DFT results

PET-OMAD-S (machine-learned potential) gives ZnAgPdCa (11-20) (No. 160) (film thickness 6.6 Å) a γ_surf of 0.97 J m-2.

MACE-MPA-0 (machine-learned potential) predicts that Sc2As (001) (No. 129) (film thickness 7.4 Å) has a γ_surf of 1.07 J m-2.

r2SCAN+SOC predicts that Au6La5Sr (100) (No. 65) (film thickness 7.9 Å) (remark: doubtful: it includes the strain energy of another functional's geometry) has a γ_surf of 0.78 J m-2.

HSE06 hybrid DFT predicts that the (110) surface of Sn (tin) (No. 205) (film thickness 8.5 Å) (remark: doubtful: it includes the strain energy of another functional's geometry) has a γ_surf of 0.35 J m-2. Experiment gives Sn (phase not stated) a mean surface energy of 0.685 J/m² (at high temperature, zero creep).

SevenNet-l3i5 (machine-learned potential) predicts that RbClF (001) (No. 139) (film thickness 9.2 Å) has a γ_surf of 0.16 J m-2.

r2SCAN meta-GGA predicts that the (110) surface of Mg5Hf3 (P4/mmm) (8.8 Å film) has a γ_surf of 1.26 J m-2.

PET-MAD-S 1.6 (machine-learned potential) predicts that AgZrHf (110) (No. 123) (film thickness 4.5 Å) has a γ_surf of 1.79 J m-2.

GAM gives CaB2C2 (100) (No. 140) (film thickness 8.0 Å) a γ_surf of 1.91 J m-2.

HSE06 hybrid DFT gives the (11-20) surface of Nb2GaC (niobium gallium carbide) (No. 166) (film thickness 4.7 Å) (remark: doubtful: it includes the strain energy of another functional's geometry) a γ_surf of 2.51 J m-2.

r2SCAN meta-GGA gives the (001) surface of AgAs2 (P21/c) (11.5 Å film) (remark: doubtful: it includes the strain energy of another functional's geometry) a γ_surf of 0.85 J m-2.

r2SCAN meta-GGA predicts that the (001) surface of NaP (sodium monophosphide) (No. 19) (film thickness 10.0 Å) has a γ_surf of 0.35 J m-2.

PBEsol+SOC gives the (10-10) surface of FeAl6Si2 (P-62m) (5.8 Å film) (remark: doubtful: it includes the strain energy of another functional's geometry) a γ_surf of 1.11 J m-2.

r2SCAN+SOC gives PdRhIr (10-11) (No. 164) (film thickness 9.2 Å) (remark: doubtful: it includes the strain energy of another functional's geometry) a γ_surf of 2.18 J m-2.

SOGGA gives AlCuPt2 (100) (No. 139) (film thickness 6.0 Å) a γ_surf of 2.28 J m-2.

DFT (PBEsol) predicts that AgAuSc (100) (No. 129) (film thickness 7.0 Å) has a γ_surf of 1.71 J m-2.

PET-OMat-S (machine-learned potential) predicts that B19 RhMo (100) (film thickness 11.0 Å) has a γ_surf of 2.22 J m-2.

DFT-LDA predicts that MnSc6As2 (10-10) (No. 189) (film thickness 6.2 Å) (remark: doubtful: it includes the strain energy of another functional's geometry) has a γ_surf of 1.29 J m-2.

MACE-MPA-0 (machine-learned potential) predicts that MoZrSi (001) (No. 62) (film thickness 4.1 Å) has a γ_surf of 2.37 J m-2.

HSE06 hybrid DFT gives AuZr4Ge (101) (No. 124) (film thickness 4.2 Å) (remark: doubtful: it includes the strain energy of another functional's geometry) a γ_surf of 1.69 J m-2.

SG4 predicts that Mo4W3Ta2 (11-20) (No. 164) (film thickness 6.7 Å) (remark: doubtful: it includes the strain energy of another functional's geometry) has a γ_surf of 3.49 J m-2.

r2SCAN meta-GGA predicts that the (11-20) surface of BaRh2In (R-3m) (11.5 Å film) has a γ_surf of 0.97 J m-2.

r2SCAN meta-GGA gives the (100) surface of Sr2CeO4 (distrontium cerate) (No. 55) (film thickness 15.2 Å) a γ_surf of 1.21 J m-2.

DFT (PBEsol) predicts that SnAg2S2Se (100) (No. 36) (film thickness 12.2 Å) has a γ_surf of 0.19 J m-2.

r2SCAN+rVV10 predicts that Y2TeS (11-20) (No. 160) (film thickness 5.9 Å) has a γ_surf of 1.14 J m-2.

r2SCAN meta-GGA predicts that the (10-10) surface of Sr6RhSb2 (P-62m) (22.5 Å film) has a γ_surf of 0.42 J m-2.

r2SCAN meta-GGA predicts that PdYAs (100) (No. 62) (film thickness 13.9 Å) has a γ_surf of 1.46 J m-2.

HSE06 hybrid DFT predicts that Ga2In3As4Sb (010) (No. 8) (film thickness 8.5 Å) has a γ_surf of 0.52 J m-2.

r2SCAN+D3(BJ) gives Ti2Al2BaO8 (10-11) (No. 147) (film thickness 4.1 Å) a γ_surf of 0.95 J m-2.

HSE12s+SOC predicts that InZnPt (110) (No. 216) (film thickness 10.9 Å) (remark: doubtful: it includes the strain energy of another functional's geometry) has a γ_surf of 0.97 J m-2.

r2SCAN meta-GGA gives Sc2O (11-20) (No. 164) (film thickness 4.8 Å) a γ_surf of 1.33 J m-2.

PET-MAD-S 1.6 (machine-learned potential) predicts that PdRhScMg (110) (No. 216) (film thickness 6.7 Å) has a γ_surf of 1.55 J m-2.

r2SCAN meta-GGA gives Zn3Zr2 (001) (No. 63) (film thickness 6.3 Å) a γ_surf of 1.74 J m-2.